Simulation summary

Task: estimate the DFT-r2SCAN result for Cu2MgGeTe4 (101) in I-42m.
Answer: surface energy γ 0.42 J m-2

Q: What does DFT-r2SCAN give for the (11-1) surface of Sr2LaSbO6 in P21/c?
A: The surface energy γ is 1.07 J m-2.

Task: estimate the DFT-r2SCAN result for Ag2CuAsSe4 (114) in I-4.
Answer: surface energy γ 0.32 J m-2

Task: estimate the DFT-r2SCAN result for the (10-1) surface of CaBr4 in C2/m.
Answer: surface energy γ 0.11 J m-2